Simulation summary

pristine Si(001)(2×1), band of the wag of SiH2 bonded to C and Ge (mixed with the rock of CH3 bonded to Si; Si-C stretch of CH3 bonded to Si; one mode per cell) at the reacting site after the step SiH3CH3(g) → SiH2CH3* + H* (at neighbouring atoms of two dimers in one row (bare Si and bare Ge)), 2.4 nm² surface cell
functional: rev-vdW-DF2
remark: not checked against measurements; the product may have lower forms
IR band intensity per simulation cell (electric field along the surface normal): 6.1 km/mol

HfO2 (space group Pca21), Ta on Hf's site next to interstitial H, charge -3, spin 1/2, about C1 symmetry, nucleus: Hf with 8 O at 2.03 to 2.61 Å, 3.65 Å from the atom with the most spin
functional: HSE06 hybrid DFT
remark: hardly checked against measurements for such a metal; the electron may be partly the host's own; the isotropic part lacks core polarization
hafnium-177 hyperfine interaction tensor eigenvalue closest to zero: 17.0 MHz
¹⁷⁷Hf principal hyperfine coupling constant (middle by magnitude): 17.8 MHz
¹⁷⁷Hf A-tensor eigenvalue of largest magnitude: 18.8 MHz

a-In–Ga–Zn–O with cation ratio In:Ga:Zn = 1:4:1, In atom (bonded to 5 O; 3.10 Å from the defect) at interstitial H (charge -1; as H on metal; nearest metals Ga at 1.7 Å, Ga at 1.8 Å, Ga at 2.6 Å, Zn at 2.7 Å and In at 3.1 Å)
functional: LAK on r²SCAN geometries
remark: such values missed their lab check, which had only other elements; a learned potential made the glass; usually not the lowest form at this charge
¹¹⁵In nuclear quadrupole coupling constant (C_Q): 301 MHz

4H-SiC, interstitial H atom (H_i), 4H polytype, charge state +1
functional: r²SCAN + T-matrix
remark: not checked against measurements; the defect's scattering is probably a little low; a charged defect's resonance can depend on the cell's size; rough, as an atom is too loosely held to be harmonic
lowest-lying phonon scattering resonance frequency, phase-shift derived, sharp or broad: 4.1 THz

thermal ALD of Mo on Mo(111) from MoH2Cp2, then NH3, doses: 10 Pa for 2 s then 100 Pa for 10 s, with 5 s purges
functional: a mean-field microkinetic model on optB88-vdW//rev-vdW-DF2 (worse than guessing on published processes)
remark: this model missed its lab check; the precursor already loosens a ligand as it lands; the model has no sink for the precursor's carbon, so any that stays limits growth; saturation is unsure, as dense layers rebuild the surface; no growth of Mo, with solid C favoured; that may be false, as this functional puts deposition too far uphill
net Mo loading per cycle at T = 100 °C: 0.00 atoms/nm²
net Mo loading per cycle at T = 200 °C: 0.00 atoms/nm²
net Mo loading per cycle at T = 400 °C: 0.00 atoms/nm²

alpha-quartz SiO2 (space group P3221), Hf on Si's site next to N on O's site, charge +1, spin 1, about C1 symmetry, nucleus: N with 1 Si at 1.81 Å and 1 Hf at 2.33 Å, part of the defect and with the most spin
functional: HSE06 hybrid DFT
isotropic hyperfine parameter A_iso of ¹⁴N: 22.6 MHz
¹⁴N dipolar HFCC A_dip (A∥ = A_iso + 2A_dip): -22.1 MHz
e²Qq/h (¹⁴N): -4.76 MHz
asymmetry parameter η: 0.03
local spin population from Voronoi analysis: 1.844 electrons
integrated s spin density inside the atomic PAW sphere: 0.040 electrons

amorphous indium zinc oxide with an atomic In:Zn ratio of 2:1, O atom (bonded to 3 In and 1 Zn at 1.98 to 2.26 Å), pristine, quenched model 3
functional: r2SCAN meta-GGA
remark: such values missed their lab check; a learned potential made the glass
¹⁷O QCC (C_Q): 1.67 MHz
electric field gradient asymmetry parameter: 0.54

β-Si3N4(0001) terminated with 6.0 NH2 and 6.0 NH groups per nm², reaction Hf-N-H* + TiCl4 → Hf-N-TiCl3* + HCl (next cycle's ligand exchange; following N-H* + HfCl4 → N-HfCl3* + HCl and then N-HfCl3* + NH3 → N-HfCl2(NH2)* + HCl and then N-HfCl2(NH2)* + NH3 → N-HfCl(NH2)2* + HCl and then N-HfCl(NH2)2* + NH3 → N-Hf(NH2)3* + HCl; the grafted Hf is bonded to one N and two NH2 of the surface), 1.50 nm² supercell
functional: r²SCAN+rVV10
remark: the saddle covers only a later part of the step; the saddle may be that of another motion
TS distance between the Ti and N atoms that become bonded: 1.86 Å
transition-state interatomic distance of the N–H bond broken in the reaction: 2.39 Å
transition-state interatomic distance of the Ti–Cl bond broken in the reaction: 4.94 Å
lower limit of the transition-state imaginary frequency: 316 1/cm

gaseous GaF3(thf), name: trifluoro(tetrahydrofuran)gallium
functional: binary-encounter-Bethe (BEB) theory on Hartree-Fock orbitals with an ωB97M-V threshold
remark: this method missed its lab check
maximum total electron-impact ionization cross section: 15.2 Å²

cubic BAs (space group F-43m), interstitial oxygen at the 90° Shockley partial with an arsenic core, Burgers vector 1/6⟨112⟩, line along ⟨110⟩, glide plane (111), core structure: glide set, with the double-period reconstruction, one defect per 13.5 Å of line
functional: HSE06 on r²SCAN geometries
remark: the same calculation in r2SCAN missed its lab check in Si; the clean core has a lower form, which was corrected for; the core shifts or is rebuilt, so it depends on the defects' spacing; includes the potential of a charged line, which depends on the cell
segregation energy to the dislocation with E_F at VBM + 0.13 eV, sign chosen so that positive means attraction: 2.17 eV
segregation energy to the dislocation with E_F at VBM + 0.89 eV, sign chosen so that positive means attraction: 2.29 eV

bare α-Al2O3(0001), band of the torsion of CH3 bonded to Si (the lower in wavenumber of 2 such; one mode per cell) at the reacting site after the step SiMe3Cl → SiMe3* + Cl*, 1.4 nm² cell
functional: DFT (PBEsol)
remark: not checked against measurements; other bonds also changed, which the equation doesn't show; the product may have lower forms; rough, from few k-points
sum of the two in-plane components of the infrared intensity per cell: 11 km/mol

the aqueous conversion of [Cu(C3H4N2)3(H2O)2]²⁺ (square pyramidal, doublet, ligand bound by 3 ring N, protonated at ring N ×3) to [Cu(C3H4N2)3(H2O)3]²⁺ (octahedral, doublet, ligand bound by 3 ring N, protonated at ring N ×3), balanced by liquid water; ligand, in any protonation state: imidazole
functional: ωB97M-V/SMD//B3LYP-D4 with no outer waters
remark: not checked against measurements
standard-state Gibbs free energy change (25 °C): 5.7 kJ mol⁻¹

cleavage of HI* to H* + I* on Rh(111) with a preadsorbed F adlayer of areal density 11.9 nm⁻², supercell area of 1.01 nm²
functional: harmonic transition-state theory on optB88-vdW//rev-vdW-DF2
remark: the same calculation in rev-vdW-DF2 missed its lab check on clean surfaces' barriers; an adsorbed state may be short-lived; no saddle, as the path falls straight to the products
log10(k_f/s⁻¹) at 200 °C: 11.0
log10(k_f/s⁻¹) at 300 °C: 11.2
log10(k_f/s⁻¹) at 400 °C: 11.3

gaseous Zr(NH2)(NMe2)2, name: amidobis(dimethylamido)zirconium
functional: G0W0@ωB97X-D3(BJ)//ωB97X-D3(BJ)
remark: not checked against measurements
electron binding energy of occupied level 19, numbered downward from the highest with degenerate levels taken together: 34.5 eV
electron binding energy of occupied level 20, numbered downward from the highest with degenerate levels taken together: 35.6 eV

amorphous indium gallium oxide with an atomic In:Ga ratio of 3:1, O atom (bonded to 3 In; to 4 In without the defect; 3.29 Å from the defect) at interstitial H (charge -1; as H on metal; nearest metals Ga at 1.6 Å, In at 2.4 Å, In at 3.1 Å, In at 3.3 Å and Ga at 3.6 Å)
functional: r2SCAN meta-GGA
remark: not checked against measurements; a learned potential made the glass; usually not the lowest form at this charge; includes a lasting rearrangement of the glass; without the cell's charged background, about 0.2 eV higher per unit of positive charge; with the core hole its sign may differ
initial-state chemical shift of the O 1s binding energy from its mean in the defect-free film: -0.68 eV
initial-state O 1s core-level shift (CLS) from the same atom's binding energy in the pristine structure: -0.26 eV

shorted PbZr0.5Ti0.5O3-based FeCAP (P4mm phase, (001) orientation) with Ir(001) electrodes, 17 cation planes thick, ending in PbO, ordered alloy, fcc Ir strained to fit the film, abrupt single-domain model, at the interface that the polarization points away from
functional: r²SCAN+rVV10
remark: not checked against measurements
areal density of O(film)–Ir(electrode) contacts: 6.3 per nm²
smallest interatomic separation between film-side O and electrode-side Ir: 1.90 Å
⟨d⟩ of O(film)–Ir(electrode) contacts: 1.95 Å
areal density of Pb(film)–Ir(electrode) contacts: 6.3 per nm²
smallest interatomic separation between film-side Pb and electrode-side Ir: 2.70 Å
⟨d⟩ of Pb(film)–Ir(electrode) contacts: 2.70 Å

reaction CO* → C* + O* on Si-terminated Mo3Si(110) precovered with 3.0 CO per nm², supercell area of 1.35 nm²
functional: harmonic transition-state theory on RPBE//rev-vdW-DF2
remark: any barrier to entering the layer is left out
log10 of the reactive sticking coefficient at 300 °C, neglecting site blocking by the layer: -11.2

α-quartz GeO2 (space group P3121), Al–N defect pair (AlGe–NO), charge +1, spin 1/2, about C1 symmetry, nucleus: O with 1 N at 1.33 Å and 1 Ge at 1.88 Å, part of the defect, 1.33 Å from the atom with the most spin
functional: r²SCAN on HSE06 geometries
remark: in a test radical the isotropic part was over 25% off the all-electron value
isotropic hyperfine parameter a for ¹⁷O: -47.9 MHz
axial component of the ¹⁷O hyperfine tensor, (A∥ − A_iso)/2: -50.8 MHz

monoclinic ZrO2(-111), initially bare, with O replaced by 2 Cl at 3.0 per nm², recoil ejection of ZrCl from the surface, outward-normal kick to the whole ZrCl group incl. shared ligands, 4 Zr-O, 1 Zr-Cl and 1 Cl-Zr bonds to the surface, Zr 2.35 Å below the highest atom, 1.33 nm² cell, 0 K, one trajectory, 21.91 eV recoil, departing fragment = kicked atoms plus ligands that stayed on them, minus any that broke away
functional: r²SCAN molecular dynamics
peak force opposing the fragment's departure: 6.62 eV/Å
upward displacement of the departing fragment at the peak retarding force: 4.42 Å

CH adsorbed on Ir(100)
functional: rev-vdW-DF2
nearest-neighbour C_ads–Ir_surf distance: 2.15 Å
d_C–H of the adsorbed species: 1.10 Å

the reaction RuCl4* → RuCl3* + Cl* on Al-terminated RuAl(100) precovered with 14.9 Al per nm², 1.07 nm² cell
functional: harmonic transition-state theory on RPBE//rev-vdW-DF2
remark: the saddle has no imaginary mode on a rigid slab; the layer is metastable; the saddle is mainly another motion than the bond's breaking; may be too fast, as any rise to the separated fragments isn't counted
log10 of the reactive uptake coefficient per gas-surface collision at T = 300 °C: 0.0

cubic InAs (space group F-43m), In-site Pb (PbIn), defect charge +1, concentration 1e20 cm⁻³, carrier-phonon scattering not included
functional: PBEsol (partly with r²SCAN force constants) + T-matrix and Boltzmann transport
remark: the same calculation in r2SCAN missed its lab check on dopants that give free carriers; the defect's scattering is probably a little low; the host's gap nearly or wholly closes in this functional
decrease in the lattice contribution to the thermal conductivity at 300 K: 28 %
defect contribution to the thermal resistivity at 300 K: 18 m K/kW

Mg-substituted ZnS in the zinc blende structure, with a Mg cation site fraction of 4.17%, zero pressure, one Zn46Mg2S48 SQS
functional: r²SCAN+rVV10
remark: not checked against measurements
unit-cell edge length a: 5.381 Å

α-GaN, B–Fe defect pair (BGa–FeGa), charge +1, spin 3, about C1 symmetry, nucleus: Ga with 4 N at 1.93 to 1.94 Å, 4.49 Å from the atom with the most spin
functional: HSE06 hybrid DFT
remark: a state with opposed spins is lower; not HSE06's ground state
⁶⁹Ga quadrupole coupling constant: 12.5 MHz
asymmetry parameter η: 0.07
local spin population from Voronoi analysis: -0.005 electrons
integrated s spin density inside the atomic PAW sphere: -0.006 electrons
p-projected spin magnetization within the atom's PAW sphere: -0.011 electrons
d-orbital spin population in the atom's PAW sphere: 0.009 electrons